Computed values

| crystal | space group | case | functional | result | experiment |
|---|---|---|---|---|---|
| trigonal Zn6S3Se2Te | P3m1 | - | HSEsol+SOC | calculated minimum direct energy gap 0.891 eV | - |
| triclinic HgHCl | P1 | - | r2SCAN+D3(BJ) | transverse acoustic velocity v_T in polycrystalline form 0.861 km s⁻¹; Debye temperature Θ_D from the average sound velocity 100.4 K | - |
| tetragonal AlWNbTi | I-4m2 | - | r2SCAN | V/N 16.4 Å³ per atom | - |
| triclinic VTaS5 | P-1 | - | PBEsol | formation enthalpy -0.76 eV/atom | - |
| rhombohedral Pb2Si3 | R-3m | - | PBEsol | B_0 52 GPa | - |
| SrPtSb2 | Cmmm | - | PET-OMAD-S (machine-learned potential) | lowest Γ-point phonon frequency excluding acoustic modes (imaginary reported as negative) 51.79 cm-1 | - |
| ZrTaSi2 | P21/m | - | HISS | N(E) within ~0.2 eV of E_F 0.341 states/eV per atom | - |
| rhombohedral IrNaSe2 | R3m | on the lattice of NaIrS2 | HLE17 | calculated minimum direct energy gap 1.192 eV | - |
| KGaSi | P-6m2 | - | r2SCAN0 | calculated energy gap 1.13 eV | - |
| Au | - | -1.5% biaxial strain in the (111) plane | LDA | N(E) within ~0.2 eV of E_F 0.278 states/eV per atom; ⟨v_F⟩ 13.56 10⁵ m/s; Drude plasma energy ħω_p averaged over directions 9.061 eV; ab-plane unscreened plasma frequency 9.117 eV; bare c-axis plasma frequency ω_p,c 8.950 eV; direction-averaged resistivity scaling figure of merit (ρ_0λ) 8.226 10⁻¹⁶ Ω m² | unstrained Au (Fm-3m): plasma energy 8.9 eV (Drude fit with constant interband permittivity), plasma energy 9 eV, plasma energy 9.1 eV (Drude model parameter) |
| trigonal PtZrSe2Te2 | P3m1 | -0.75% uniaxial strain along [11-20] | r2SCAN+D3(BJ) | lattice constant a 3.868 Å; unit cell dimension c 11.93 Å; calculated density 7.551 g cm⁻³; average nearest-neighbor distance 2.674 Å; shortest Se–neighbor distance in the first coordination shell 2.568 Å; maximum first-shell Se–neighbour separation r_max 2.694 Å | - |
| trigonal InHgRbF6 | P312 | - | LDA | average ε_∞ 2.264; long-wavelength index of refraction (isotropic average) 1.505; birefringence n_∥ − n_⊥ relative to the optic axis -0.115 | - |